DFT results

According to PET-OMat-S+D3(BJ) (machine-learned potential), monoclinic HfPtS<sub>2</sub>Se<sub>2</sub> (space group Pm, No. 6) (+4.5% shear deformation between [010] and [100]) has a lowest q = 0 optical phonon frequency ν<sub>opt</sub> (minus sign if imaginary) of 62.80 cm⁻¹.
According to DFT-LDA, rhombohedral AgAlO<sub>2</sub> (silver aluminate) (space group R-3m, No. 166) has a lowest q = 0 optical phonon frequency ν<sub>opt</sub> (minus sign if imaginary) of -74.24 cm⁻¹, a ⟨ε<sub>∞</sub>⟩ of 5.588, an orientationally averaged refractive index in the long-wavelength limit of 2.364 and a birefringence Δn (n<sub>e</sub> − n<sub>o</sub>) of 0.234.
At the r2SCAN meta-GGA level, ReO3-type tungsten trioxide (-1% isotropic strain within the (001) plane) shows a lowest q = 0 optical phonon frequency ν<sub>opt</sub> (minus sign if imaginary) of -299.6 cm⁻¹.
At the r2SCAN+D3(BJ) level, hexagonal Ge<sub>2</sub>SiC (space group P-6m2, No. 187) (P = 0.5 GPa) shows a lowest q = 0 optical phonon frequency ν<sub>opt</sub> (minus sign if imaginary) of -197.9 cm⁻¹.